Calculated properties

Ta2C (Pbcn) was studied in DFT-PBEsol, where its density of states within about 0.4 eV of the Fermi level equals 0.362 states/eV per atom.
Aluminum substituting for tungsten in tantalum tungsten sulfide TaWS4 (#187) (1 out of 4) was studied in rev-vdW-DF2, where its density of states within about 0.4 eV of the Fermi level equals 0.518 states/eV per atom.
ordered Si2.5Ge1.5C (#8) was studied in optB88-vdW, where its density of states within about 0.4 eV of the Fermi level equals 0.180 states/eV per atom.
IrRhNiAl3 (P4mm) was studied in DFT-PBEsol (remark: doubtful: the average over energy may be far from the value at the Fermi level itself, and can even change the other way), where its density of states within about 0.4 eV of the Fermi level equals 0.385 states/eV per atom.